orthorhombic InBa$_2$P$_2$ [Cmc2$_1$, #36]
functional: HSE06
remark: doubtful: it includes the strain energy of another functional's geometry
E$_f$: -0.9 eV/atom

rhombohedral GaInB$_5$Sb$_7$ [R3m, #160]
functional: r2SCAN
E$_f$: 0.3 eV/atom

monoclinic Pt$_2$TiHfS$_8$ [P2/m, #10]
functional: rMS-RPBEl
remark: doubtful: it includes the strain energy of another functional's geometry
E$_f$: -0.7 eV/atom

tetragonal GeSc$_2$Te$_4$ [I$\bar{4}$m2, #119]
functional: LDA
remark: doubtful: it includes the strain energy of another functional's geometry
E$_f$: -0.8 eV/atom